{"compound": "t-HfO2 (110) slab in vacuum (P42/nmc, 6 cation layers)", "system": "Miller indices referred to a 3.6 × 3.6 × 5.2 Å cell, 3 H2O adsorbed per 26 Å² surface cell on each side", "method": "one-shot HSE06 on r2SCAN+rVV10 orbitals and geometries", "remark": "the same calculation in r2SCAN+rVV10 missed its lab check; the bare film was held to its symmetry", "E_ads per H2O on the clean slab (negative if exothermic) [eV]": -1.224}
{"compound": "polar o-phase (Pca21) ZrO2 (001) film with 4 layers of metal ions and vacuum on both sides", "system": "polar direction c, O → 2 F exchanges at a density of 2 per 27 Å² per surface, face signs follow the as-cut polarization", "method": "r2SCAN+rVV10", "remark": "not checked against measurements; the film left that phase as it relaxed, and what it became depends on the search; rough, as the bare film leaves this phase", "ΔE_rxn per O exchanged for 2 F (clean-slab reference, HF consumed, H2O formed, negative if favored) [eV]": -2.627}